Computed values

gallium on the hafnium site near the interface of a-HfO2 on a-InGaZn4O7, 1.2 Å into the amorphous HfO2 from interface 2, at a site bonded to 6 O | TASK (remark: one site in one model; involves a charge at which the stack's own anions bond to each other; not converged with the cell's size; the same calculation in HSE06 missed its lab check) | ε(+1/-1) − E_VBM, a-InGaZn4O7: 0.40 eV
alpha-aluminum oxide, Si_{Al}-Ge_{Al} pair, charge -1, spin 1/2, about C3 symmetry, nucleus: O with 1 Si at 1.77 Å and 2 Al at 1.81 to 1.84 Å, 2.77 Å from the atom with the most spin, mean of 3 alike | r2SCAN on HSE06 geometries (remark: this charge is never the stable one) | ¹⁷O quadrupole coupling constant: 4.64 MHz | Voronoi spin population of the atom: 0.040 electrons
acid hydrolysis of the Si–H bond in Si(OH)3-H by aqueous H3O⁺, 3 further explicit waters, etchant at 1 mol/L, associative path | LC-ωPBE-D3(BJ)/SMD//B3LYP-D4 (remark: this method missed its lab check; probably too high, as the hydronium must stay beside the bond) | free energy of activation ΔG_act (25 °C, max. rise from reactants or any prior minimum): 122.7 kJ/mol | common logarithm of the transition-state theory (TST) rate per bond per second in 1 molar etchant at 25 °C: -8.7
4H-SiC (P63mc), interstitial H next to interstitial O, net spin 1 μB at charge 0 and 0 μB at charge -1, in a metastable form at charge -1 | HISS (remark: one charge is never the lowest (negative U); such values missed their lab check) | free-to-bound emission linewidth at 0 K (hole capture in charge state -1): 0.45 eV